Calculated properties

- ZB gallium(III) arsenide, gallium vacancy defect (Vac_{Ga}), charge 0, spin 3/2, about C3v symmetry, nucleus: As with 4 Ga at 2.45 to 2.47 Å, 4.02 Å from the atom with the most spin, mean of 3 alike: HSE (remark: the isotropic part lacks core polarization; in a test radical the isotropic part was over 25% off the all-electron value) ⁷⁵As principal hyperfine coupling constant of smallest magnitude 5.83 MHz, ⁷⁵As A-tensor principal value (second largest in magnitude) 6.32 MHz, ⁷⁵As hyperfine principal component Azz (largest in magnitude) 22.0 MHz